Computed values

r²SCAN predicts that Nb2WCrC2 in P4mm, tetragonal has a mean atomic volume of 12.3 A^3/atom.